We ran PBEsol+D3(BJ) on a 2D slab of In4Ga2Se3S3 (remark: doubtful: it includes the strain energy of another functional's geometry) and found that its mixing energy relative to isostructural In2SeS and Ga2SeS sheets is 14.88 meV/atom.